Computed values

antimony selenide, nanosheet | HSE03 | E_vac − E_CBM 4.61 eV
monoclinic Ge1 N4 Si2 (P21/m, monoclinic), (010) slab, 4.4 Å slab | LDA | E_vac − E_CBM 5.47 eV
Ge2SSe (P21/m), sheet, 4 layers | rVV10 | E_vac − E_CBM 3.77 eV
Sn5ZnO6 (Pm), sheet, 1 layer | PBE+D3(BJ) (remark: doubtful) | E_vac − E_CBM 2.48 eV
InGaS2 (R3m), sheet, 4 layers | PBEsol+D3 (remark: doubtful) | E_vac − E_CBM 5.60 eV
zinc blende gallium nitride (F-43m, cubic), (110) slab, 11.3 Å slab | PBE0@PBE | E_vac − E_CBM 3.73 eV [experimental value: GaN (wurtzite, P63mc): electron affinity 4.1 eV (298 K)]
monoclinic yttrium bromide (C2/m, monoclinic), nanosheet, N = 2 layers | PBE+D3(BJ) | E_vac − E_CBM 3.56 eV
InAl2NP2 (P3m1), (11-20) surface, 3.7 Å film | HSEsol | E_vac − E_CBM 3.47 eV